First-principles data

La$_{2}$SH$_{4}$ (space group R$\bar{3}$m); r2SCAN (remark: doubtful); conduction-band effective mass: 0.84 mₑ
ordered LiIn$_{0.5}$Al$_{0.5}$Se$_{2}$ (space group I$\bar{4}$); HISS; conduction-band effective mass: 0.28 mₑ